{"formula": "gas-phase reaction MgCp(OH) → MgCp + OH", "xc": "PBE0-D3(BJ)", "d(Mg-O) to the leaving ligand in the reactant [Å]": 1.790, "total Wiberg-Mayer bond order to the leaving ligand": 0.36, "relaxed force constant of the bond that breaks [N/m]": 223, "QTAIM charge of the leaving ligand in the reactant [e]": -0.88, "electronic dissociation energy to frozen fragments [kJ mol⁻¹]": 441}
{"formula": "gas-phase reaction MgCp(OMe) → MgCp + OMe", "xc": "PBE0-D3(BJ)", "d(Mg-O) to the leaving ligand in the reactant [Å]": 1.764, "total Wiberg-Mayer bond order to the leaving ligand": 0.33, "relaxed force constant of the bond that breaks [N/m]": 350, "QTAIM charge of the leaving ligand in the reactant [e]": -0.89, "electronic dissociation energy to frozen fragments [kJ mol⁻¹]": 385}